Computed values

When AuIrZr6 (#139) is calculated with DFT (r2SCAN), the imaginary part of the dielectric constant due to interband transitions at 3 eV is 13 and the imaginary part of the dielectric constant due to interband transitions at 5 eV is 9.1.

When Al16Os7Sc6 (#225) is calculated with DFT (r2SCAN), the ΔEf is -0.66 eV atom⁻¹.

When Lu3Ge4 (Cmcm) is calculated with DFT (r2SCAN), the ΔEf is -0.76 eV atom⁻¹.

We ran DFT (r2SCAN) on the 121Sb Mössbauer spectrum of Ni9CuSb2 (P4/mmm) and found that its chemical isomer shift of antimony with respect to InSb is 2.93 mm/s, its electric quadrupole interaction parameter eQV_zz for antimony is -0.72 mm/s, its electric field gradient Vzz at Sb is 1.64 ×10²¹ V/m² and its quadrupole asymmetry parameter for antimony is 0.00.